dimerized Ge(100)-(2×1) slab with one Ge–OH and one Ge–H bond per dimer (all Ge–OH on the same side of the row), band of the antisymmetric C-H stretch of CH3 bonded to N (the lower in wavenumber of 2 such; 9 modes per cell) at the reacting site after the step O-H* + Hf(NMe2)4 → O-Hf(NMe2)3* + HNMe2, 1.3 nm² cell
functional: r²SCAN+rVV10
remark: the product may have lower forms
mean length of the stretching bonds: 1.101 Å
Cartesian force constant between the bond's two atoms (along the bond): 27.6 eV/Å²

otherwise hydrogen-terminated Si(110) surface, band of the Si-H stretch of SiH bonded to three Si (3 modes per cell) at the reacting site before the step SiHCl3(g) → SiCl3* + H* (at two bonded surface atoms (bare Si and bare Si)), 1.3 nm² cell
functional: rev-vdW-DF2
mean length of the stretching bonds: 1.509 Å

α-cristobalite SiO2(101) with 4.9 F per nm², band of the Si-F stretch of F bonded to Si (mixed with the motion of the slab's own bonds; 8 modes per cell), 1.6 nm² cell
functional: r²SCAN+rVV10
mean length of the stretching bonds: 1.571 Å
Cartesian force constant between the bond's two atoms (along the bond): 33.5 eV/Å²

β-Si₃N₄(0001) surface terminated with 6.0 NH₂ and 6.0 NH per nm², band of the antisymmetric N-H stretch of hydrogen-bonded NH2 bonded to Si (the lower in wavenumber of 2 such; 3 modes per cell) at the reacting site after the step N-MoF5* + N2H4 → N-MoF4(NHNH2)* + HF (earlier: MoF6 binds at N-H and loses F as HF; one surface proton had also moved), 1.5 nm² cell
functional: rev-vdW-DF2
remark: the product may have lower forms
mean length of the stretching bonds: 1.023 Å

hydroxyl-covered (0001) face of alpha-Al₂O₃ with 15.3 bridged OH groups/nm², band of the antisymmetric Mo-F stretch of F bonded to Mo (mixed with the skeletal bend at Al bonded to six O; one mode per cell) at the reacting site after the step O-H* + O-MoF5* → (O)2MoF4* + HF (earlier: MoF6 binds at O-H and loses F as HF), 1.4 nm² cell
functional: DFT (PBEsol)
remark: the product may have lower forms
mean length of the stretching bonds: 1.928 Å

hydroxylated wurtzite ZnO(0001), with 5.6 bridging OH per nm², band of the antisymmetric C-H stretch of CH3 bonded to Si (6 modes per cell) at the reacting site after the step O-H* + SiMe3(NMe2) → O-SiMe3* + HNMe2, 1.1 nm² cell
functional: r²SCAN+rVV10
remark: the slab has an unscreened polarization field; the product may have lower forms
mean length of the stretching bonds: 1.096 Å
Cartesian force constant between the bond's two atoms (along the bond): 29.6 eV/Å²

pristine m-HfO₂(-111) surface, band of the C-H stretch of CH3 bonded to N (the highest in wavenumber of 3 such; one mode per cell) at the reacting site after the step SiMe3(NMe2) → SiMe3* + NMe2*, 1.3 nm² cell
functional: r²SCAN+rVV10
remark: the product may have lower forms
mean length of the stretching bonds: 1.086 Å
Cartesian force constant between the bond's two atoms (along the bond): 31.3 eV/Å²

amorphous Ta₂O₅ with a surface OH density of 4.7 nm⁻², band of the O-H stretch of OH bonded to two Ta (the higher in wavenumber of 2 such; one mode per cell), 1.3 nm² cell
functional: rev-vdW-DF2
remark: one small patch, and a learned potential made the glass
mean length of the stretching bonds: 0.971 Å

bare AlN(10-10), band of the antisymmetric C-H stretch of CH3 bonded to Si (the higher in wavenumber of 2 such; 2 modes per cell) at the reacting site after the step SiMe3(NMe2) → SiMe3* + NMe2*, 0.9 nm² cell
functional: rev-vdW-DF2
remark: the product may have lower forms
mean length of the stretching bonds: 1.098 Å

bare Ru(0001), band of the C-H stretch of CH3 bonded to N (the 3rd highest in wavenumber of 5 such; one mode per cell) at the reacting site after the step Hf(NMe2)4 → Hf(NMe2)3* + NMe2*, 1.0 nm² cell
functional: DFT (PBEsol)
remark: the product may have lower forms
mean length of the stretching bonds: 1.120 Å

adsorbate-free Cu(111), band of the C-H stretch of CH bonded to two C (4 modes per cell) at the reacting site after the step aniline → NHPh* + H* (aniline dissociates at a bond to H), 0.9 nm² cell
functional: r²SCAN+rVV10
remark: the product may have lower forms
mean length of the stretching bonds: 1.086 Å
Cartesian force constant between the bond's two atoms (along the bond): 32.1 eV/Å²